First-principles data

Q: What does DFT-PBEsol give for Sc4Zn3Mg in R-3m?
A: The intrinsic resistivity at 300 K is 41 uOhm cm.

Q: What does DFT-PBEsol give for rhombohedral AgAlTe2 (silver aluminum telluride) in R-3m?
A: The intrinsic resistivity at 300 K is 60 uOhm cm.